AuScTe2 [I-42d] | r2SCAN meta-GGA | volume: 33.1 Å³/atom
ScHf2As [Cmcm] | r2SCAN meta-GGA | volume: 20.5 Å³/atom
TaVP2O10 [P4mm], at 6 GPa | N12 | volume: 10.9 Å³/atom
ZrFeH [Pmma] | DFT (PBEsol) | volume: 11.1 Å³/atom